Simulation summary

Ni2Au intermetallic (space group P-3m1, trigonal), on the lattice of Rh2Au by DFT-PBEsol -> incompressibility 85 GPa
iron aluminum germanide (FeAlGe) (space group P4/nmm, tetragonal) by hybrid DFT (HSE06) -> incompressibility 150 GPa
V4AlSn intermetallic (space group I422, tetragonal) by DFT-PBEsol -> incompressibility 142 GPa
Zr4C3O (space group R-3m, rhombohedral) by SevenNet-0 (machine-learned potential) -> incompressibility 227 GPa
LaCr12 (space group I4/mmm) by PET-OMat-S (machine-learned potential) -> incompressibility 160 GPa
AsSb (space group C2/m, monoclinic) by DFT-PBEsol -> incompressibility 49 GPa
Zn6SSeTe4 (space group P3m1, trigonal) by MACE-MPA-0 (machine-learned potential) -> incompressibility 47 GPa
NiAu5 (space group C2/m) by PET-OMat-S (machine-learned potential) -> incompressibility 142 GPa
ordered MnSe0.5Te0.5 (space group P3m1, trigonal), on the lattice of Cd2SeTe by DFT (r2SCAN) -> incompressibility 31 GPa
L12 Ni3Sn (space group Pm-3m) by SevenNet-l3i5 (machine-learned potential) -> incompressibility 163 GPa
cobalt palladium arsenide (CoPdAs) (space group F-43m, cubic) by PET-OMat-S (machine-learned potential) -> incompressibility 136 GPa
ZrTi2V6 intermetallic (space group C2/m, monoclinic) by PET-OMat-S (machine-learned potential) -> incompressibility 124 GPa